BiNa6H2Cl (Pmn2_1)
functional: r²SCAN+rVV10
volume per atom: 21 A^3/atom

Fe4PaP12 (Im-3)
functional: DFT (r2SCAN)
largest site-resolved magnetic moment: 0.77 μ_B
net magnetization: 0.05 T
E(lowest non-FM order) − E(FM): 5 meV per magnetic atom

ZrTiS6 (Pm)
functional: r²SCAN+rVV10
net spin moment: 0.0 μB/atom

AlSO4F (Pna2_1)
functional: HSE06, of the electrons alone, at long wavelengths
refractive index (RI): 1.506
linear birefringence: 0.013